Computed values

1. reduced-density amorphous InGaZnO4 (ρ = 5.24 g cm⁻³), O atom (bonded to 1 In, 1 Ga and 1 Zn; 2.68 Å from the defect) at an O vacancy holding two H (charge 0; as two H on metals; the missing O was bonded to 2 Ga and 2 Zn; nearest metals Ga at 1.8 Å, Zn at 2.1 Å, Ga at 2.7 Å, Zn at 2.7 Å and Zn at 3.6 Å): LAK on r2SCAN geometries (remark: such values missed their lab check; a learned potential made the glass; includes a lasting rearrangement of the glass) oxygen-17 quadrupolar coupling C_Q 5.01 MHz